Compound & Symmetry & Case & Method & Result \\
\hline
Mo7Ta & C2/m & at 8 GPa & LDA & mean atomic volume 14.8 Å³ per atom \\
SiSn & P-3m1 & - & GFN1-xTB (tight binding) & C44 11.01 GPa \\